Calculated properties

Crystal, Symmetry, System, Functional, Result, experiment
CeCu2Al3, P6/mmm, -, SevenNet-0 (machine-learned potential), lowest optical phonon at the zone centre (negative if imaginary) 79.11 cm⁻¹, -
BaGe₂Te₃, #164, -, B1WC, calculated band gap 1.54 eV, -
CrNi2, Fmmm, -, DFT (PBEsol), density 8.830 g/cm³; mean distance to the nearest neighbour 2.446 Å; lattice constant a 3.455 Å; lattice constant b 3.464 Å; lattice constant c 10.64 Å; mean distance from the Ni site to its 12 nearest neighbours 2.468 Å, -
CoNi, C2/m, -, PBEsol+SOC, net moment 1.17 μB per atom, "CoNi (Fm-3m): saturation moment per atom = 1.2 μB (extrapolated to 0 K and infinite field, magnetic induction)"
BrIO₈Rb₂, #119, at p = 5 GPa, DFT (r2SCAN), calculated smallest direct gap 3.181 eV, -
Cs₂SiZn, #63, -2% (001) biaxial strain, PET-MAD-S 1.6 (machine-learned potential), volume 36.9 Å³ per atom, -
C₄Nb₆TaW, #156, at p = 2 GPa, hybrid DFT (HSE06), calculated band gap 0.00 eV, -
BInPSb, #156, uniaxial strain ε = -1.2% along [1-100], Hartree-Fock, calculated band gap 5.68 eV, -